Calculated properties

amorphous multicomponent oxide with In, Ga and Zn cations in a mole ratio of 1:2:1, O atom (bonded to 2 Ga and 1 Zn; 3.46 Å from the defect) at interstitial H (charge +1; as a hydroxyl; nearest metals Ga at 2.4 Å, Ga at 2.5 Å, In at 2.6 Å, Ga at 2.7 Å and In at 3.0 Å) by r2SCAN meta-GGA (remark: such values missed their lab check; a learned potential made the glass) -> nuclear quadrupole coupling constant C_Q of ¹⁷O 4.68 MHz, EFG tensor asymmetry 0.21
amorphous multicomponent oxide with In, Ga and Zn cations in a mole ratio of 4:1:1, O atom (bonded to 4 In; 3.34 Å from the defect) at an O vacancy with one H 4.0 Å away (charge -1; as H on metal; the missing O was bonded to 4 In; the metals nearest to the vacant site are In at 1.7 Å, In at 1.9 Å, In at 2.0 Å, Zn at 3.7 Å and Ga at 3.8 Å) by HSE06 on r2SCAN geometries (remark: such values missed their lab check; a learned potential made the glass; metals trap two of the electrons, and in HSE06 such forms are almost never as stable as charge +1) -> nuclear quadrupole coupling constant C_Q of ¹⁷O 1.64 MHz
amorphous oxide of Ga and Zn in the atomic ratio 1:5, O atom (bonded to 1 Ga and 3 Zn; 3.52 Å from the defect) at an O vacancy (charge 0; the missing O was bonded to 4 Zn; nearest metals Zn at 1.5 Å, Zn at 1.8 Å, Zn at 1.9 Å, Zn at 2.5 Å and Zn at 3.3 Å) by HSE06 on r2SCAN geometries (remark: such values missed their lab check; a learned potential made the glass) -> nuclear quadrupole coupling constant C_Q of ¹⁷O 3.24 MHz
amorphous In-Ga-Zn oxide (In:Ga:Zn = 1:4:1), O atom (bonded to 1 In and 2 Ga; 2.85 Å from the defect) at an O vacancy holding two H (charge 0; as two H on metals; the missing O was bonded to 1 In, 1 Ga and 1 Zn; nearest metals Ga at 1.7 Å, Zn at 2.1 Å, In at 2.3 Å, Ga at 3.3 Å and Ga at 3.7 Å) by r2SCAN meta-GGA (remark: such values missed their lab check; a learned potential made the glass) -> nuclear quadrupole coupling constant C_Q of ¹⁷O 6.04 MHz, EFG tensor asymmetry 0.28
amorphous oxide of Ga and Zn in the atomic ratio 2:1, O atom (bonded to 3 Ga at 1.86 to 1.93 Å), defect-free, quenched sample 6 by HSE06 on r2SCAN geometries (remark: such values missed their lab check; a learned potential made the glass) -> nuclear quadrupole coupling constant C_Q of ¹⁷O 5.43 MHz
a-Ga2O3, O atom (bonded to 3 Ga; 3.66 Å from the defect) at an O vacancy holding one H (charge -1; as H on metal; the missing O was bonded to 3 Ga; nearest metals Ga at 1.9 Å, Ga at 1.9 Å, Ga at 2.0 Å, Ga at 2.6 Å and Ga at 3.2 Å) by HSE06 on r2SCAN geometries (remark: such values missed their lab check; a learned potential made the glass; metals trap two of the electrons) -> nuclear quadrupole coupling constant C_Q of ¹⁷O 6.34 MHz
amorphous Ga-Zn oxide (Ga:Zn = 5:1), O atom (bonded to 3 Ga; 3.35 Å from the defect) at an O vacancy (charge 0; the missing O was bonded to 2 Ga and 1 Zn; nearest metals Ga at 1.6 Å, Ga at 1.7 Å, Zn at 2.6 Å, Ga at 3.0 Å and Ga at 3.3 Å) by LAK on r2SCAN geometries (remark: such values missed their lab check; a learned potential made the glass) -> nuclear quadrupole coupling constant C_Q of ¹⁷O 4.69 MHz
amorphous In-Zn oxide (In:Zn = 2:1), O atom (bonded to 2 In and 1 Zn; 3.03 Å from the defect) at interstitial H (charge -1; as H on metal; nearest metals Zn at 1.6 Å, Zn at 2.4 Å, In at 2.7 Å, In at 3.3 Å and In at 3.4 Å) by LAK on r2SCAN geometries (remark: such values missed their lab check; a learned potential made the glass; usually not the lowest form at this charge) -> nuclear quadrupole coupling constant C_Q of ¹⁷O 4.74 MHz